DFT results

1. self-diffusion of Al along the fcc Al Σ9[1-10](221) STGB: RPBE (remark: the same calculation in r2SCAN missed its lab check) v_Al migration energy, [1-10] direction 0.25 eV, v_Al migration energy, [11-4] direction 0.25 eV, energy barrier for migration of aluminum self-interstitials parallel to [1-10] 0.22 eV, energy barrier for migration of aluminum self-interstitials parallel to [11-4] 0.31 eV